[HSE06 hybrid DFT] Sc5As4Se(010) slab [Immm], slab thickness = 5.4 Å (remark: doubtful: it includes the strain energy of another functional's geometry): surface formation energy = 0.7 J m-2
[PBEsol+D3(BJ)] RbK2I3(010) slab [Immm], slab thickness = 10.7 Å (remark: doubtful: it includes the strain energy of another functional's geometry): surface formation energy = 0.2 J m-2
[HSE06 hybrid DFT] YRuO4(001) slab [P2_1/c], slab thickness = 7.2 Å (remark: doubtful: it includes the strain energy of another functional's geometry): surface formation energy = 1.1 J m-2
[DFT (PBEsol)] CrRu2(100) slab [C2/m], slab thickness = 18.5 Å: surface formation energy = 3.1 J m-2